orthorhombic AgAu3Cu2Ga4 (Amm2) was studied in r2SCAN meta-GGA, where its mean nearest-neighbour (NN) distance of gold for a coordination number of 10 equals 2.793 Å.